{"formula": "ordered Ge0.25Si0.75", "sg": "R-3m", "case": "neutral Si_Ge center, 32-atom cell", "xc": "r²SCAN", "DOS near E_F (about ±0.4 eV) [states/eV per atom]": 0.440}
{"formula": "NbRu2Al", "sg": "Fm-3m", "case": "neutral Ru vacancy, 32-atom cell", "xc": "GGA-PBE", "DOS near E_F (about ±0.4 eV) [states/eV per atom]": 0.281}
{"formula": "Zr10Sn7", "sg": "P-31m", "case": "As substituting for Sn (6-fold site), 1 in 14", "xc": "GGA-PBEsol", "DOS near E_F (about ±0.4 eV) [states/eV per atom]": 0.614}
{"formula": "TaSi5Ge6", "sg": "P-4m2", "xc": "GGA-PBEsol", "DOS near E_F (about ±0.4 eV) [states/eV per atom]": 0.332}